Calculated properties

formula	functional	remark	result
free-standing 2H-WS2 monolayer with Te at the S site	rev-vdW-DF2	a lower bound, as the guest's own compounds aren't counted; not checked against measurements	neutral-state formation energy at W-rich chemical potentials, with solid tellurium as the Te source 0.10 eV; neutral-state formation energy at S-rich chemical potentials, with solid tellurium as the Te source 1.34 eV
a vacancy of W beside O on Se's site in free-standing monolayer 2H-WSe2	HSE06	a lower bound, as the guest's own compounds aren't counted; not checked against measurements	E_form of the neutral defect, W-rich, O reference: O2 gas 3.25 eV; E_form of the neutral defect, Se-rich, O reference: O2 gas 2.27 eV
Pb on Sn's site in free-standing monolayer 1T-SnS2	HSE06	not checked against measurements	formation energy when neutral (from fcc Pb and α-Sn) 1.47 eV
Cu on Mo's site in free-standing monolayer 2H-MoS2	rev-vdW-DF2	a lower bound, as the guest's own compounds aren't counted; not checked against measurements	E_f (q = 0, Mo-rich, μ_Cu = μ(fcc Cu)) 6.11 eV; E_f (q = 0, S-rich, μ_Cu = μ(fcc Cu)) 3.44 eV
K adatom defect on a suspended 1T-PtSe2 monolayer	rev-vdW-DF2	depends on the cell's size; a carrier spreads over the cell; not checked against measurements	formation energy of the neutral defect relative to bulk bcc K -1.13 eV
As_S defect in a free-standing 1T-ZrS2 monolayer	rev-vdW-DF2	a lower bound, as the guest's own compounds aren't counted; not checked against measurements	neutral-state formation energy at Zr-rich chemical potentials, with solid arsenic as the As source 0.54 eV; neutral-state formation energy at S-rich chemical potentials, with solid arsenic as the As source 2.89 eV
vacant Te site in free-standing monolayer 2H-MoTe2	HSE06	not checked against measurements	E_f(q = 0), referenced to bulk Te 2.63 eV; E_f (q = 0, Mo-rich) 2.13 eV; E_f (q = 0, Te-rich) 2.63 eV
free-standing hexagonal BN monolayer with one B atom replaced by Ge	rev-vdW-DF2	depends on the cell's size; not checked against measurements	formation energy when neutral (from diamond-structure Ge and α-B) 4.71 eV
O replacing one S atom in isolated 1L puckered GeS	r²SCAN+rVV10	a lower bound, as the guest's own compounds aren't counted; not checked against measurements	E_form of the neutral defect, Ge-rich, O reference: O2 gas -1.82 eV; E_form of the neutral defect, S-rich, O reference: O2 gas -1.50 eV
Te_Se in free-standing monolayer InSe	HSE06	not checked against measurements	E_form of the neutral defect relative to elemental solid Te and solid Se 0.43 eV
free-standing 2H-MoSe2 monolayer with Cu at the Mo site	r²SCAN+rVV10	not checked against measurements	energy to form the neutral defect, taking Cu(fcc) and Mo(bcc) as reference states 4.87 eV
Zr_Hf defect in a free-standing 1T-HfS2 monolayer	rev-vdW-DF2	not checked against measurements	formation energy when neutral (from hcp Zr and hcp Hf) 0.02 eV